First-principles data

* orthorhombic GaInTe$_{3}$ (Cmc2$_{1}$): PET-MAD-S 1.6+D3(BJ) (machine-learned potential) wavenumber of the lowest-lying optical phonon at the Brillouin zone centre (negative if imaginary) 26.89 1/cm
* orthorhombic Ga$_{5}$N$_{4}$As (Imm2), on the lattice of Al5N4As: r²SCAN average nearest-neighbour interatomic distance 1.956 Å, average Ga-site bond length (first coordination sphere) 1.930 Å
* SrGeP2O8 (C2/m), -0.5% uniaxial strain along [010]: HSE06 computed bandgap 6.50 eV
* tetragonal Pt$_{5}$ScSi (P4/mmm): r²SCAN lattice parameter a 3.949 Å, cell length c 7.022 Å, ρ 15.90 g/cc, average nearest-neighbour interatomic distance 2.553 Å